With LDA on r²SCAN+rVV10 geometries, we obtain for a free-standing (011) film of 8 cation layers cut from monoclinic (P21/c) HfO2 (with 1 × (O replaced by NH) on each face per 37 Å² cell) (remark: not checked against measurements; sensitive to the arrangement of H) an absolute value of the vacuum-level discontinuity across the film of 0.00 eV.
Calculations on a free-standing (112) film of 8 cation layers cut from tetragonal (P42/nmc) ZrO2 (indexed on a 3.6 × 3.6 × 5.2 Å cell, with 3 NH3 taken up on each face per 37 Å² cell) with PBEsol on r²SCAN+rVV10 geometries (remark: not checked against measurements; it may have no barrier to the lower form; some molecules are loosely bound and turn easily; sensitive to the arrangement of H; only metastable) yield an absolute value of the vacuum-level discontinuity across the film of 0.00 eV.
With r²SCAN+rVV10, we obtain for an unsupported 6-cation-layer Hf₀.₅Zr₀.₅O₂ (100) slab cleaved from the monoclinic P21/c phase (Hf and Zr in alternate planes, with 2 H2O taken up on each face per 27 Å² cell) (remark: not checked against measurements; sensitive to the arrangement of H) an absolute value of the vacuum-level discontinuity across the film of 0.00 eV and a Δ(E_vac − E_VBM) relative to the bare film (bulk VBM, mean of the two faces) of -1.07 eV.
Calculations on anatase TiO₂ (101) (bulk I41/amd, free-standing slab, 4 cation layers) (2×1 cell, with 2 HCl taken up on each face per 39 Å² cell) with PBEsol on r²SCAN+rVV10 geometries (remark: not checked against measurements; sensitive to the arrangement of H) yield an absolute value of the vacuum-level discontinuity across the film of 0.00 eV.
Calculations on an unsupported ultrathin film of alpha-phase Al₂O₃ (corundum, R3̄c) consisting of 12 cation layers parallel to (101̄0) (indexed on a 4.8 × 4.8 × 13.0 Å cell, with 2 H2O taken up on each face per 62 Å² cell) with r²SCAN+rVV10 (remark: not checked against measurements; sensitive to the arrangement of H) yield an absolute value of the vacuum-level discontinuity across the film of 0.00 eV.